DFT results

With ωB97M-V/C-PCM//B3LYP-D4, we obtain for the aqueous cleavage of the Si-H bond of Si(OSiH3)2(SiH3)-H (a cluster model of silicon's native oxide) by water (3 further explicit waters, in pure water, associative path) (remark: this method missed its lab check) a ΔG‡ at 25 °C (maximum rise in G from the reactants or any prior minimum) of 105.2 kJ/mol and a log10 of the reaction rate per bond in 1/s from the Eyring equation for pure water at 25 °C of -5.6.
With r2SCAN-D4/SMD//B3LYP-D4, we obtain for the combined attack of HF and H₃O⁺ on a Ge(OH)₃-OGeH₃ cluster representing GeO₂ with Ge–O bond rupture in aqueous medium (3 further explicit waters, etchant at 1 mol/L, its parts already together, a second alternative to the lowest path found, associative path) (remark: this method missed its lab check) a ΔG‡ at 25 °C (maximum rise in G from the reactants or any prior minimum) of 32.9 kJ/mol.
Calculations on the cleavage of the Ge–H bond in the SiGe cluster model Ge(SiH₃)₃–H by HF in aqueous solution (direct mechanism with no adduct intermediate, 3 additional explicit waters, etchant concentration 1 mol/L) with DLPNO-CCSD(T)/CBS//B3LYP-D4 plus ωB97M-V/SMD solvation (remark: this method missed its lab check; ωB97M-V's barriers for Ge and SiGe are far above those from measured etch rates) yield a ΔG‡ at 25 °C (maximum rise in G from the reactants or any prior minimum) of 168.4 kJ/mol and a per-bond log10 TST rate (rate in s⁻¹) for 1 M etchant at T = 25 °C of -16.7.
With ωB97M-V/C-PCM//B3LYP-D4, we obtain for Si–Ge bond cleavage in SiH₂(OH)-Ge(GeH₃)₃ (a cluster model of SiGe) by OH⁻ in aqueous solution (3 additional explicit waters, etchant concentration 1 mol/L, direct mechanism with no adduct formation, alternative to the lowest-energy path located) (remark: this method missed its lab check; ωB97M-V's barriers for Ge and SiGe are far above those from measured etch rates) a ΔG‡ at 25 °C (maximum rise in G from the reactants or any prior minimum) of 50.4 kJ/mol.
Calculations on Si nitride Si-N bond cleavage by HF₂⁻ (Si(NH₂)(OH)₂-NH₂ cluster, aqueous phase) (3 additional explicit water molecules, 1 M etchant, associative mechanism) with r2SCAN-D4/SMD//B3LYP-D4 (remark: this method missed its lab check; ωB97M-V's Si-N barriers are far below those from measured etch rates) yield a ΔG‡ at 25 °C (maximum rise in G from the reactants or any prior minimum) of 40.2 kJ/mol and a per-bond log10 TST rate (rate in s⁻¹) for 1 M etchant at T = 25 °C of 5.8.
With r2SCAN-D4/SMD//B3LYP-D4, we obtain for the splitting of the silicon–hydrogen bond of SiH(SiH₃)₂–H (a cluster mimicking silicon) by the F⁻ anion in water (4 additional explicit water molecules, 1 M etchant, associative mechanism) (remark: this method missed its lab check) a ΔG‡ at 25 °C (maximum rise in G from the reactants or any prior minimum) of 95.8 kJ/mol and a per-bond log10 TST rate (rate in s⁻¹) for 1 M etchant at T = 25 °C of -4.0.
Calculations on the splitting of the Si–F bond in SiH(SiH₃)₂–F (a cluster mimicking Si after halogen-based etching) by molecular water under aqueous conditions (neat H₂O, associative path, 3 added explicit H₂O) with ωB97M-V/SMD//B3LYP-D4 (remark: this method missed its lab check) yield a ΔG‡ at 25 °C (maximum rise in G from the reactants or any prior minimum) of 68.8 kJ/mol and a log10 of the reaction rate per bond in 1/s from the Eyring equation for pure water at 25 °C of 0.7.
Calculations on In–P bond cleavage in In(OH)₂(H₂O)-PH₂ (a cluster model of InP) by OH⁻ in aqueous solution (3 further explicit waters, etchant at 1 mol/L, an alternative to the lowest path found, hydrolysis) with PBE0-D3(BJ)/SMD//B3LYP-D4 (remark: this method missed its lab check; the metal has fewer neighbors than in many solids, so may react far more easily than its film; the metal may hold too few waters; ωB97M-V's barriers on metals are below measured ones) yield a ΔG‡ at 25 °C (maximum rise in G from the reactants or any prior minimum) of 114.8 kJ/mol.
Calculations on the aqueous cleavage of the Sn-O bond of Sn(OH)3-OSn(OH)2CH3 (a cluster model of a tin-oxo resist) by OH⁻ (hydrolysis reaction, 3 additional explicit waters, etchant concentration 1 mol/L) with PBE0-D3(BJ)/SMD//B3LYP-D4 (remark: this method missed its lab check; the metal has fewer neighbors than in many solids, so may react far more easily than its film; the metal may hold too few waters; ωB97M-V's barriers on metals are below measured ones; forms with a further bridge, which can be much lower, were left out) yield a ΔG‡ at 25 °C (maximum rise in G from the reactants or any prior minimum) of 22.5 kJ/mol and a per-bond log10 TST rate (rate in s⁻¹) for 1 M etchant at T = 25 °C of 8.9.
Calculations on the breaking of the Hf-O bond in a cluster model of HfO₂, Hf(OH)₃-OHf(OH)₃, on reaction with HCl in the aqueous phase (3 extra explicit H2O, [preassociated etchant] = 1 M, via initial coordination of the entering group to the metal) with ωB97M-V/SMD//B3LYP-D4 (remark: this method missed its lab check; the metal has fewer neighbors than in many solids, so may react far more easily than its film; the metal may hold too few waters; ωB97M-V's barriers on metals are below measured ones; forms with a further bridge, which can be much lower, were left out) yield a ΔG‡ at 25 °C (maximum rise in G from the reactants or any prior minimum) of 57.1 kJ/mol and a log10 of the Eyring rate constant per bond (s⁻¹) at 25 °C and 1 M preassociated etchant of 2.8.
With PBE0-D3(BJ)/SMD//B3LYP-D4, we obtain for Ge–O bond cleavage in Ge(OH)₃-OH by HF with H₃O⁺ in aqueous solution (associative mechanism, 3 additional explicit waters, preformed etchant complex at 1 mol/L) (remark: this method missed its lab check) a ΔG‡ at 25 °C (maximum rise in G from the reactants or any prior minimum) of 38.1 kJ/mol and a log10 of the Eyring rate constant per bond (s⁻¹) at 25 °C and 1 M preassociated etchant of 6.1.
Calculations on the aqueous-phase reaction of H₃PO₄ with Si(SiH₃)₂(OH)-SiH₃ (Si cluster model) that breaks the Si-Si bond (direct mechanism with no adduct intermediate, 3 additional explicit waters, etchant concentration 1 mol/L) with ωB97M-V/C-PCM//B3LYP-D4 (remark: this method missed its lab check) yield a ΔG‡ at 25 °C (maximum rise in G from the reactants or any prior minimum) of 127.6 kJ/mol and a per-bond log10 TST rate (rate in s⁻¹) for 1 M etchant at T = 25 °C of -9.6.
Calculations on the aqueous cleavage of the Si-O bond of Si(OH)2-O in the ring Si(OH)2O(SiH2O)3 (a cluster model of SiO2) by OH⁻ (3 additional explicit water molecules, 1 M etchant, associative mechanism) with PBE0-D3(BJ)/SMD//B3LYP-D4 (remark: this method missed its lab check) yield a ΔG‡ at 25 °C (maximum rise in G from the reactants or any prior minimum) of 71.5 kJ/mol and a per-bond log10 TST rate (rate in s⁻¹) for 1 M etchant at T = 25 °C of 0.3.
With LC-ωPBE-D3(BJ)/SMD//B3LYP-D4, we obtain for the aqueous cleavage of the Si-O bond of Si(OH)3-OB(OH)3⁻ (a cluster model of borosilicate glass) by water (neat H₂O, associative path, 3 added explicit H₂O) (remark: this method missed its lab check) a ΔG‡ at 25 °C (maximum rise in G from the reactants or any prior minimum) of 101.4 kJ/mol and a log10 of the reaction rate per bond in 1/s from the Eyring equation for pure water at 25 °C of -5.0.
Calculations on Ge–O bond cleavage in Ge(OH)₂F-OGe(OH)₃ (a cluster model of GeO₂) by OH⁻ in aqueous solution (3 additional explicit water molecules, 1 M etchant, associative mechanism) with ωB97M-V/C-PCM//B3LYP-D4 (remark: this method missed its lab check) yield a ΔG‡ at 25 °C (maximum rise in G from the reactants or any prior minimum) of 60.6 kJ/mol and a per-bond log10 TST rate (rate in s⁻¹) for 1 M etchant at T = 25 °C of 2.2.
Calculations on the aqueous cleavage of the Si-N bond of Si(OPO(OH)2)(OH)2-NHSiH3 (a cluster model of nitride in phosphoric acid) by acid hydrolysis with H3O⁺ (3 additional explicit water molecules, 1 M etchant, associative mechanism) with r2SCAN-D4/SMD//B3LYP-D4 (remark: this method missed its lab check; ωB97M-V's Si-N barriers are far below those from measured etch rates) yield a ΔG‡ at 25 °C (maximum rise in G from the reactants or any prior minimum) of 18.9 kJ/mol and a per-bond log10 TST rate (rate in s⁻¹) for 1 M etchant at T = 25 °C of 9.5.
Calculations on the aqueous oxidation of the Si-H bond of Si(AsH2)(SiH3)(OH)-H (a cluster model of silicon with arsenic) by HO2⁻ (3 further explicit waters, etchant at 1 mol/L, multistep oxidation) with ωB97M-V/SMD//B3LYP-D4 (remark: this method missed its lab check; probably too high, as this functional overestimates saddles with a long O-O bond) yield a ΔG‡ at 25 °C (maximum rise in G from the reactants or any prior minimum) of 75.5 kJ/mol, a per-bond log10 TST rate (rate in s⁻¹) for 1 M etchant at T = 25 °C of -0.4 and a per-bond log_10(k_TST/L mol⁻¹ s⁻¹) at 25 °C in the dilute limit of 1.6.
With PBE0-D3(BJ)/SMD//B3LYP-D4, we obtain for Si–Cl bond cleavage in SiCl₂(OH)-Cl by F⁻ in aqueous solution (3 additional explicit water molecules, 1 M etchant, associative mechanism) (remark: this method missed its lab check) a ΔG‡ at 25 °C (maximum rise in G from the reactants or any prior minimum) of 39.5 kJ/mol and a per-bond log10 TST rate (rate in s⁻¹) for 1 M etchant at T = 25 °C of 5.9.
With LC-ωPBE-D3(BJ)/SMD//B3LYP-D4, we obtain for the aqueous cleavage of the Si-C bond of Si(OSiH3)3-CH3 (a cluster model of a low-k organosilicate) by two HF (3 further explicit waters, etchant at 1 mol/L, its parts already together, associative path) (remark: this method missed its lab check) a ΔG‡ at 25 °C (maximum rise in G from the reactants or any prior minimum) of 181.7 kJ/mol and a log10 of the Eyring rate constant per bond (s⁻¹) at 25 °C and 1 M preassociated etchant of -19.0.
With LC-ωPBE-D3(BJ)/SMD//B3LYP-D4, we obtain for the aqueous cleavage of the Si-Br bond of SiH3-Br by OH⁻ (3 further explicit waters, etchant at 1 mol/L, direct path with no adduct) (remark: this method missed its lab check; rough, as its top isn't a saddle) a ΔG‡ at 25 °C (maximum rise in G from the reactants or any prior minimum) of 31.1 kJ/mol and a per-bond log10 TST rate (rate in s⁻¹) for 1 M etchant at T = 25 °C of 7.3.
With LC-ωPBE-D3(BJ)/SMD//B3LYP-D4, we obtain for the aqueous cleavage of the Si-O bond of SiF-O at a corner of the cage Si4O6, whose other corners bear H (a cluster model of SiO2) by HF2⁻ (with 3 extra explicit water molecules and 1 M etchant, via an associative route other than the lowest route identified) (remark: this method missed its lab check) a ΔG‡ at 25 °C (maximum rise in G from the reactants or any prior minimum) of 39.0 kJ/mol.
Calculations on the aqueous cleavage of the Si-Si bond of Si(OH)3-SiH3 (a cluster model of silicon) by water (helped by ethylenediamine) (3 further explicit waters, etchant at 1 mol/L, an alternative to the lowest path found, associative path) with ωB97M-V/SMD//B3LYP-D4 (remark: this method missed its lab check) yield a ΔG‡ at 25 °C (maximum rise in G from the reactants or any prior minimum) of 51.3 kJ/mol.
Calculations on HF₂⁻-induced rupture of the Si–Si bond in the model SiGe cluster SiH(GeH₃)(SiH₃)-SiH₃ in water (3 additional explicit water molecules, 1 M etchant, associative mechanism) with PBE0-D3(BJ)/SMD//B3LYP-D4 (remark: this method missed its lab check) yield a ΔG‡ at 25 °C (maximum rise in G from the reactants or any prior minimum) of 130.4 kJ/mol and a per-bond log10 TST rate (rate in s⁻¹) for 1 M etchant at T = 25 °C of -10.1.
With PBE0-D3(BJ)/SMD//B3LYP-D4, we obtain for the aqueous oxidation of the Ge-Ge bond of GeH2(GeH3)-GeH3 (a cluster model of germanium) by peracetic acid (3 further explicit waters, etchant at 1 mol/L, one-step oxidation) (remark: this method missed its lab check; B3LYP-D4 and ωB97M-V disagree, so the saddle may be misplaced; ωB97M-V's barriers for Ge and SiGe are far above those from measured etch rates) a ΔG‡ at 25 °C (maximum rise in G from the reactants or any prior minimum) of 134.3 kJ/mol and a per-bond log10 TST rate (rate in s⁻¹) for 1 M etchant at T = 25 °C of -10.7.
Calculations on the cleavage of the Si–Si bond in the Si cluster model Si(SiH₃)(OH)F-SiH₃ by aqueous F⁻ (3 additional explicit water molecules, 1 M etchant, associative mechanism) with LC-ωPBE-D3(BJ)/SMD//B3LYP-D4 (remark: this method missed its lab check) yield a ΔG‡ at 25 °C (maximum rise in G from the reactants or any prior minimum) of 67.4 kJ/mol and a per-bond log10 TST rate (rate in s⁻¹) for 1 M etchant at T = 25 °C of 1.0.
With PBE0-D3(BJ)/SMD//B3LYP-D4, we obtain for the NH₃-promoted aqueous-phase hydrolysis of the Si-O linkage in the Si(OH)₂F-OSiH₃ cluster representing SiO₂ (3 additional explicit water molecules, 1 M etchant, associative mechanism) (remark: this method missed its lab check) a ΔG‡ at 25 °C (maximum rise in G from the reactants or any prior minimum) of 42.7 kJ/mol and a per-bond log10 TST rate (rate in s⁻¹) for 1 M etchant at T = 25 °C of 5.3.
With ωB97M-V/C-PCM//B3LYP-D4, we obtain for the breaking of the Si-O bond in a cluster model of SiO₂, Si(OSiH₃)(OH)₂-OSiH₃, on reaction with HF in the aqueous phase (2 additional explicit water molecules, 1 M etchant, associative mechanism) (remark: this method missed its lab check) a ΔG‡ at 25 °C (maximum rise in G from the reactants or any prior minimum) of 76.9 kJ/mol and a per-bond log10 TST rate (rate in s⁻¹) for 1 M etchant at T = 25 °C of -0.7.
With ωB97M-V/SMD//B3LYP-D4, we obtain for the aqueous cleavage of the In-O bond of [In(OH)3-OSi(OH)3]⁻ (a cluster model of a silicate of In) by HF with H3O⁺ (3 further explicit waters, etchant at 1 mol/L, its parts already together, a path on which the metal first binds the new group) (remark: this method missed its lab check; the metal has fewer neighbors than in many solids, so may react far more easily than its film; the metal may hold too few waters; ωB97M-V's barriers on metals are below measured ones; forms with a further bridge, which can be much lower, were left out) a ΔG‡ at 25 °C (maximum rise in G from the reactants or any prior minimum) of 36.5 kJ/mol and a log10 of the Eyring rate constant per bond (s⁻¹) at 25 °C and 1 M preassociated etchant of 6.4.
With LC-ωPBE-D3(BJ)/SMD//B3LYP-D4, we obtain for Si–O bond cleavage in Si(OH)F₂-OH via acid hydrolysis with H₃O⁺ in water (3 additional explicit water molecules, 1 M etchant, associative mechanism) (remark: this method missed its lab check; probably too high, as the hydronium must stay beside the bond) a ΔG‡ at 25 °C (maximum rise in G from the reactants or any prior minimum) of 65.2 kJ/mol and a per-bond log10 TST rate (rate in s⁻¹) for 1 M etchant at T = 25 °C of 1.4.
Calculations on cleavage of the Si–C bond in SiF₃-CH₃, a molecular model of low-k organosilicate glass, by the OH⁻ ion in water (4 additional explicit water molecules, 1 M etchant, associative mechanism) with DLPNO-CCSD(T)/CBS//B3LYP-D4 plus ωB97M-V/SMD solvation (remark: this method missed its lab check) yield a ΔG‡ at 25 °C (maximum rise in G from the reactants or any prior minimum) of 145.7 kJ/mol and a per-bond log10 TST rate (rate in s⁻¹) for 1 M etchant at T = 25 °C of -12.7.
Calculations on Ga–As bond cleavage in Ga(OH)₂(H₂O)-AsH₂ (a cluster model of GaAs) by OH⁻ in aqueous solution (3 further explicit waters, etchant at 1 mol/L, an alternative to the lowest path found, hydrolysis) with ωB97M-V/SMD//B3LYP-D4 (remark: this method missed its lab check; the metal has fewer neighbors than in many solids, so may react far more easily than its film; the metal may hold too few waters; ωB97M-V's barriers on metals are below measured ones) yield a ΔG‡ at 25 °C (maximum rise in G from the reactants or any prior minimum) of 117.2 kJ/mol.
Calculations on splitting of SiF₃–CH₃ (a cluster mimicking low-k organosilica) at the Si–C bond by HF under aqueous conditions (4 additional explicit water molecules, 1 M etchant, associative mechanism) with PBE0-D3(BJ)/SMD//B3LYP-D4 (remark: this method missed its lab check) yield a ΔG‡ at 25 °C (maximum rise in G from the reactants or any prior minimum) of 141.3 kJ/mol and a per-bond log10 TST rate (rate in s⁻¹) for 1 M etchant at T = 25 °C of -12.0.